PET-OMAD-S (machine-learned potential) gives PdIn (Pm-3m) a mean atomic volume of 17.1 Å3/atom.
PET-OMAD-S (machine-learned potential) gives K₃NbO₈ (I4̄2m) (+1% (110) biaxial strain) a mean atomic volume of 15.1 Å3/atom.
SevenNet-l3i5 (machine-learned potential) gives TaSbO₅ (I4mm) (at p = 20 GPa) a mean atomic volume of 15.7 Å3/atom.
PBEsol predicts that MgCdZn₂Se₄ (Pm) has a mean atomic volume of 24.7 Å3/atom.